- alpha-As2Te3 in C2/m, Ru at an interstitial site (Ru_i): r2SCAN+rVV10 (remark: this charge state isn't settled) distance from the Ru atom to its nearest neighbour, As (charge -2) 2.43 Å
- CuAu-ordered GaAlAs2 in P-4m2, Ru dopant on an Al site (Ru_Al), an ordered alloy: DFT-HSE06 distance from the Ru atom to its nearest neighbour, As (charge -2) 2.43 Å, displacement of the Ru atom from the lattice site (charge -2) 0.01 Å
- zinc-blende AlAs, Ru dopant on an Al site (Ru_Al): DD-RSH-CAM distance from the Ru atom to its nearest neighbour, As (charge +1) 2.37 Å, displacement of the Ru atom from the lattice site (charge +1) 0.06 Å, distance from the Ru atom to its nearest neighbour, As (charge 0) 2.39 Å, displacement of the Ru atom from the lattice site (charge 0) 0.07 Å, distance from the Ru atom to its nearest neighbour, As (charge -1) 2.41 Å, displacement of the Ru atom from the lattice site (charge -1) 0.01 Å